With PBEsol, we obtain for ZnCoSrP in No. 129 a formation energy of -0.61 eV per atom. Calculations on Ca on the K site (CaK) in SrKSb in No. 194 (site fraction 1/16) with LDA yield a calculated occupied-unoccupied gap of 0.000 eV. With HSE06, we obtain for the (100) surface plane of SnPd2Sc2 in No. 127 (7.5 Å thick layer) an electronic density of states near the Fermi level (within about 0.2 eV) of 0.353 states/eV per atom. With PBEsol, we obtain for Hf on the Ca site (HfCa) in Co5Ca in No. 191 (site fraction 1/6) an electronic density of states near the Fermi level (within about 0.4 eV) of 1.329 states/eV per atom, a spin polarisation near the Fermi level of -70.82 %, a cell spin magnetic moment of 44.91 Bohr magnetons and a largest local spin magnetic moment μ_spin of 1.667 Bohr magnetons. Calculations on Ge substituting for Ga (next to 6 Ga, 3 Rh, 4 Ru and 1 Sc) in ScRu2RhGa4 in R-3m (1 in 16) with HSE12s yield an electronic density of states near the Fermi level (within about 0.4 eV) of 0.235 states/eV per atom. Calculations on Te on the Br site (TeBr) in HPbSeBr in No. 12 (site fraction 1/6) with r2SCAN (remark: doubtful: it includes the strain energy of another functional's geometry) yield a substitutional energy of 2.29 eV. Calculations on a neutral H monovacancy (VH) (12-fold site) in Mg3Ca4H14 in No. 189 (63-atom host supercell, chemical potentials taken from the elemental phases) with PBEsol yield a defect formation enthalpy ΔH_f of 1.27 eV. Calculations on the (111) surface plane of vacancy-ordered double perovskite HfCs2Br6 in No. 225 (6.2 Å thick layer) with LDA yield an electron affinity χ of 3.13 eV. Calculations on AuBS2 in No. 4 with PBEsol (remark: doubtful) yield a mean high-frequency relative permittivity of 11.06 and a n_∞ (orientational average) of 3.325. With HSE06, we obtain for SnPdAuAg in No. 216 (remark: doubtful: it includes the strain energy of another functional's geometry) a formation energy of -0.29 eV per atom. With PBEsol, we obtain for Al6Fe6Cu3Mn in No. 5 an electronic density of states near the Fermi level (within about 0.4 eV) of 0.986 states/eV per atom, a spin polarisation near the Fermi level of -3.06 %, a largest local spin magnetic moment μ_spin of 1.944 Bohr magnetons and a mixing energy relative to Mn2Fe3Al3 and Cu2Fe3Al3 in the Immm structure of 29.29 meV per atom. With AM05, we obtain for a neutral Ti monovacancy (VTi) (next to 2 Ge, 3 Si and 10 Ti) in Ti10Ge3Si3 in No. 38 (calculated in a cell of 32 atoms) an electronic density of states near the Fermi level (within about 0.4 eV) of 0.746 states/eV per atom. Calculations on a neutral Sc antisite on the In site (ScIn) (site 2 of 2) in In3TiSc12 in No. 123 (calculated in a cell of 32 atoms) with BEEF-vdW yield an electronic density of states near the Fermi level (within about 0.4 eV) of 1.499 states/eV per atom. With optB86b-vdW, we obtain for Ti on the P site (TiP) in Ag3PSe4 in No. 31 (site fraction 1/4) (remark: doubtful: it includes the strain energy of another functional's geometry) a substitutional energy of -2.32 eV. With HSE06, we obtain for the (110) surface plane of PtIr3 in No. 123 (7.7 Å thick layer) a work function of 5.70 eV. With HSE06, we obtain for the (010) surface of Ca3Mg2In3 in Immm (12.3 Å film) (remark: doubtful: it includes the strain energy of another functional's geometry) a surface energy σ of 0.63 J/m². Calculations on the (11-20) surface plane of SrBaTe2 in No. 160 (11.7 Å thick layer) with TM yield an electron affinity χ of 2.37 eV. Calculations on the (101) surface plane of NiMo4Ta5 in No. 123 (9.4 Å thick layer) with v2-sregTM yield a work function of 3.68 eV. With evGW0@r²SCAN, we obtain for a neutral Se-on-Te antisite (site 1 of 3) in Pb4SeTe3 in Pm (32-atom cell) a calculated largest energy gap near the Fermi level of 0.539 eV and a calculated occupied-unoccupied gap of 0.539 eV. Calculations on Pb4AgAuNi2 in No. 10 with HSE06 yield a calculated band-gap energy of 0.00 eV. With r2SCAN, we obtain for a neutral Al monovacancy (VAl) in AlFeF6 in No. 148 (32-atom host supercell, chemical potentials taken from the elemental phases) a defect formation enthalpy ΔH_f of 14.07 eV. Calculations on a neutral Ni antisite on the Pt site (NiPt) in Ni8PdPtFe2 in No. 123 (calculated in a cell of 48 atoms) with PBEsol yield an electronic density of states near the Fermi level (within about 0.4 eV) of 1.051 states/eV per atom, a spin polarisation near the Fermi level of -47.11 %, a cell spin magnetic moment of 44.92 Bohr magnetons and a largest local spin magnetic moment μ_spin of 2.884 Bohr magnetons. Calculations on the (110) surface plane of MgSrBa2 in No. 99 (15.0 Å thick layer) with r2SCAN yield a surface energy σ of 0.37 J/m². With LDA, we obtain for tetragonal BiOCl in P4/nmm a m_h* (harmonic average over directions) of 1.052 m₀.